Computed values

Q: What does r²SCAN+rVV10 give for palladium phosphide sulfide (PdPS) (No. 60)?
A: The net moment is 0.0 μB per atom.

Q: What does r²SCAN+D4 give for SOBr₂ (No. 29)?
A: The volume is 27 Å³ per atom.

Q: What does PBEsol+DMFT at 600 K with a fixed double counting give for Al₃Fe₈V₅ (No. 221) (double counting: fixed, kelvin: 600)?
A: The magnetic ions' share of the states at the poorer edge of the gap by DMFT, taken as 0 if there is no gap or a wide band sets it is 0.0 %.

Task: estimate the DFT-r2SCAN result for CuAu-ordered GaInSb₂ (No. 115).
Answer: density 5.56 g/cm³, energy above competing phases 18 meV/atom, cohesive energy 2.81 eV/atom and states at Fermi level 0.00 per eV per atom